{"compound": "Bi2Sn2PbAu3Pt2Sc5", "space_group": "#44", "method": "HSE06", "atomic volume [Å³/atom]": 22.7}
{"compound": "RuReSi2", "space_group": "#225", "method": "PBEsol", "bulk modulus [GPa]": 285}
{"compound": "CdTe3", "space_group": "#15", "method": "r2SCAN+rVV10", "volumetric mass density [g/cm^3]": 5.99, "cohesive energy [eV atom⁻¹]": 2.36}
{"compound": "NbTaSiTe4", "space_group": "#14", "system": "temperature: 300, mass of: Ta, mass: 92.9", "method": "Boltzmann equation in r2SCAN+rVV10, with Ta's mass set to 92.9", "directionally averaged κ_L at room temperature from the r2SCAN phonon BTE with one element's mass altered [W m⁻¹ K⁻¹]": 12.59, "phonon thermal conductivity κ_ph in the highest-κ direction at room temperature, from the Boltzmann equation with r2SCAN and a modified mass for one element [W m⁻¹ K⁻¹]": 18.47, "κ_lat along the lowest-conductivity axis (T = 300 K, BTE, r²SCAN, mass of one atomic species changed) [W m⁻¹ K⁻¹]": 1.52, "κ_L,max/κ_L,min at room temperature (r²SCAN, BTE, mass of one element modified)": 12.12, "mean phonon thermal conductivity of the isotopically pure crystal at room temperature from the Boltzmann transport equation in r2SCAN, with the mass of one element altered [W m⁻¹ K⁻¹]": 12.89, "mean phonon Γ/ω at room temperature (r2SCAN BTE, atomic mass of one species altered) [%]": 0.80}
{"compound": "sodium yttrium bromide (Na3YBr6)", "space_group": "#14", "system": "(001) facet", "method": "r2SCAN", "ionization potential (IP) [eV]": 6.99}
{"compound": "SnInLiGeN4", "space_group": "#7", "method": "r2SCANh", "magnetization M [μB per atom]": 0.00}
{"compound": "Nb2ScC2N", "space_group": "#139", "system": "spin-orbit: if heavy", "method": "r2SCAN with the coupling to phonons", "Sommerfeld coefficient γ (r2SCAN, SOC-corrected where applicable) [mJ/(mol K²)]": 6.14}
{"compound": "iron antimonate (FeSbO4)", "space_group": "#109", "system": "temperature: 300", "method": "Boltzmann equation in PET-OMat, on a structure that the potential relaxed and DFT didn't", "mean LTC at room temperature (phonon Boltzmann equation, machine-learned force field) [W m⁻¹ K⁻¹]": 20.01, "lattice thermal conductivity along the most conductive direction at room temperature from the Boltzmann transport equation with a machine-learned potential [W m⁻¹ K⁻¹]": 24.89, "lattice thermal conductivity along the least conductive direction at room temperature (BTE, machine-learned potential) [W m⁻¹ K⁻¹]": 17.56, "max-to-min anisotropy ratio of the phonon thermal conductivity at room temperature from BTE calculations with a machine-learned force field": 1.42, "average isotopically pure lattice thermal conductivity at room temperature (BTE, machine-learning potential) [W m⁻¹ K⁻¹]": 20.11, "mean ratio of phonon linewidth to phonon frequency at room temperature from the Boltzmann equation with MLIP force constants [%]": 1.12}
{"compound": "Al2HgSiAs4", "space_group": "#121", "method": "DD-RSH-CAM with spin-orbit coupling", "calculated energy by which the lowest direct gap exceeds the band gap with the DD-RSH-CAM functional [eV]": 0.00}
{"compound": "Fe2CoTe3", "space_group": "#59", "method": "r2SCAN with the gap of HSE06, with independent particles", "imaginary refractive index k of the film at 193 nm": 1.49, "film refractive index at 193 nm": 2.29}
{"compound": "Sr2La3B24H4", "space_group": "I4/mmm", "method": "r2SCAN", "shear modulus [GPa]": 97, "Young modulus [GPa]": 230}
{"compound": "Bi2FeScO6", "space_group": "Pc", "method": "r2SCAN+U", "maximum longitudinal piezoelectric stress coefficient [C/m²]": 5.15, "maximum longitudinal piezoelectric strain coefficient [pC/N]": 99.3, "highest piezoelectric charge constant in shear [pC/N]": 179.3, "d_h [pC/N]": 35.7, "largest transverse piezoelectric stress coefficient e31,f of a film clamped in plane [C/m²]": 5.66}
{"compound": "cristobalite-like GeSe2", "space_group": "I-42d", "system": "(110) surface", "method": "r2SCAN+rVV10", "surface formation energy [J m-2]": 0.48}
{"compound": "PtFeSb6", "space_group": "#12", "system": "(001) facet, spin-paired calculation", "method": "r2SCAN", "remark": "may be polar", "surface formation energy [J m-2]": 0.89}
{"compound": "Cs4FeRuO6", "space_group": "P2/c", "method": "Boltzmann equation in the hybrid HSE06", "remark": "without scattering by spins", "κ_L anisotropy (max/min) at room temperature from the HSE06 phonon BTE": 2.34, "lowest directional lattice thermal conductivity at room temperature from the Boltzmann transport equation with HSE06 [W m⁻¹ K⁻¹]": 0.38, "κ_l,avg (HSE06, T = 300 K) [W m⁻¹ K⁻¹]": 0.57}
{"compound": "Cd13Cs12Te22", "space_group": "#3", "method": "r2SCAN+rVV10", "remark": "the magnetic order is undecided", "magnetization M [μB per atom]": 0.01}
{"compound": "TaEu2PrO6", "space_group": "#14", "method": "HSE06", "remark": "4f levels left out", "calculated band gap [eV]": 2.24}
{"compound": "NbLuO3", "space_group": "#62", "method": "r2SCAN+rVV10", "atomic volume [Å³/atom]": 11.9}
{"compound": "MgSb2Te2Se2", "space_group": "R-3m", "method": "HSE06", "calculated smallest direct gap [eV]": 0.76}
{"compound": "V2P2O7", "space_group": "C2/c", "method": "r2SCAN", "shear modulus [GPa]": 66, "Young modulus [GPa]": 168}
{"compound": "CdLuF5", "space_group": "#14", "method": "PBE0", "remark": "without LO-TO splitting", "maximum zone-center phonon frequency (no LO-TO splitting) [1/cm]": 488}
{"compound": "AuSi2P3", "space_group": "Imm2", "system": "(110) surface", "method": "r2SCAN", "remark": "perhaps lowered by a distortion", "surface formation energy [J m-2]": 0.72}
{"compound": "La2AlO4", "space_group": "I4/mmm", "method": "r2SCAN", "calculated band gap [eV]": 0.00}
{"compound": "Th4CeO10", "space_group": "#139", "system": "(105) facet", "method": "r2SCAN", "surface formation energy [J m-2]": 0.94}
{"compound": "NiCo3B4", "space_group": "#6", "method": "r2SCAN", "shear modulus [GPa]": 151, "Young modulus [GPa]": 390}
{"compound": "LaYB2O6", "space_group": "#14", "method": "r2SCAN", "volumetric mass density [g/cm^3]": 4.90, "decomposition energy (negative if stable) [meV/atom]": 35, "cohesive energy [eV atom⁻¹]": 7.07}
{"compound": "LiSbP2O7", "space_group": "#5", "method": "r2SCAN", "volumetric mass density [g/cm^3]": 3.86, "decomposition energy (negative if stable) [meV/atom]": 66, "cohesive energy [eV atom⁻¹]": 4.95}
{"compound": "CdAs", "space_group": "#61", "system": "temperature: 900, bands: hse06, carriers: electrons, doping: 19", "method": "phonons at Γ and the response to a field (r2SCAN+rVV10)", "AMSET input static dielectric constant ε_0": 27.5, "effective polar phonon energy [meV]": 13}
{"compound": "CdAg2GeS4", "space_group": "#111", "system": "(001) facet", "method": "r2SCAN", "ionization potential (IP) [eV]": 5.15}
{"compound": "Be2Si9S20", "space_group": "#111", "system": "temperature: 300", "method": "r2SCAN", "lattice thermal conductivity along the c axis at room temperature (BTE, r2SCAN) [W m⁻¹ K⁻¹]": 7.43}
{"compound": "ordered Sc0.125Ga0.875N", "space_group": "#8", "method": "r2SCAN", "volumetric mass density [g/cm^3]": 5.70, "decomposition energy (negative if stable) [meV/atom]": 71, "cohesive energy [eV atom⁻¹]": 4.66}
{"compound": "Ag3NOF8", "space_group": "#85", "method": "the Bethe-Salpeter equation for an X-ray absorption spectrum (on r2SCAN's bands)", "BSE absorption cross-section at the first O K-edge peak [Mb]": 9.40}